{"formula": "tetragonal Al4Co15Ta", "sg": "P4/mmm", "xc": "DFT-PBE", "maximum site-projected spin moment [Bohr magnetons]": 1.690}